Simulation summary

tetragonal Pd<sub>2</sub>CuAl (space group I4/mmm), Fe<sub>Pd</sub> center, doped with 6.25% iron | PBEsol | density of states within about 0.4 eV of the Fermi level: 0.332 states/eV per atom | spin polarisation near the Fermi level: -23.67 % | net spin moment of the cell: 1.679 μB | largest spin moment on one atom: 2.130 μB
Nb4Pd5 (space group I4/mmm), neutral Nb vacancy, 27-atom cell | rev-vdW-DF2 | density of states within about 0.4 eV of the Fermi level: 0.868 states/eV per atom
monoclinic SrYZn<sub>2</sub>Ga<sub>2</sub> (space group C2/m), Ta<sub>Sr</sub> center, 1 out of 4 | r2SCAN | density of states within about 0.4 eV of the Fermi level: 0.315 states/eV per atom
tetragonal GdMnSi (space group P4/nmm) | HISS | density of states within about 0.4 eV of the Fermi level: 0.431 states/eV per atom | spin polarisation near the Fermi level: -23.97 % | largest spin moment on one atom: 7.356 μB